{"formula": "In2Rh", "sg": "Fddd", "xc": "DFT (r2SCAN)", "DOS near E_F (about ±0.4 eV) [states/eV per atom]": 0.478}
{"formula": "ordered MnSe0.75S0.25", "sg": "P-43m", "xc": "DFT (r2SCAN)", "remark": "not the ground state", "ν_H": 0.382, "polycrystalline longitudinal elastic wave velocity v_l [km/s]": 4.405, "speed of sound (shear waves, polycrystal) [km/s]": 1.928, "Debye temperature Θ_D from the average sound velocity [K]": 221.2}
{"formula": "ordered BaCuCrTe0.5S2.5", "sg": "Pm", "xc": "SCAN+rVV10", "net magnetization [μB/atom]": 0.50}
{"formula": "Ba2UP2O10", "sg": "C2/m", "xc": "DD-PBE0", "calculated electronic band gap [eV]": 6.25}
{"formula": "ordered MoReS2.5Te0.5Se", "sg": "Pm", "case": "uniaxially strained by +1% along [100]", "xc": "rVV10", "cell volume per atom [Å3/atom]": 20.2}
{"formula": "SrNiGa3", "sg": "I4mm", "xc": "r²SCAN-L", "remark": "doubtful: it includes the strain energy of another functional's geometry", "formation energy from the elements [eV per atom]": -0.45}
{"formula": "Cu5La", "sg": "F-43m", "xc": "vdW-DF-C09", "K_0 [GPa]": 126}
{"formula": "FeAcLiH6", "sg": "P3m1", "case": "uniaxially strained by -1.5% along [0001]", "xc": "DFT (r2SCAN)", "cell volume per atom [Å3/atom]": 9.8}